Calculated properties

Q: What does DFT (r2SCAN) give for Pd₃FeMn (C2/m)?
A: The E_form is -0.28 eV atom⁻¹.